[DFT (r2SCAN)] TiNbCrMn [F-43m, cubic]: shear modulus = 68.4 GPa, Young's modulus = 179 GPa, Poisson ratio = 0.31, density = 7.19 g/cm³, hydrostatic bulk modulus = 156 GPa, universal anisotropy index = 0.37
[DFT (r2SCAN)] LaIr3Si2 [Imma, orthorhombic]: shear modulus = 110 GPa, Young's modulus = 280 GPa, Poisson ratio = 0.27, density = 12.8 g/cm³, hydrostatic bulk modulus = 207 GPa, universal anisotropy index = 0.19